compound; space group; system; theory; remark; total net spin on carbon atoms [electrons]; total net spin on cobalt atoms [electrons]; total net spin on silicon atoms [electrons]
4H-SiC; #186; Co at the Si position (Co_Si), 4H polytype, charge 0, spin 1/2, on the hexagonal site of Si, about Cs symmetry; PBEsol on HSE06 geometries; may be spin-contaminated; 0.23; 0.65; 0.12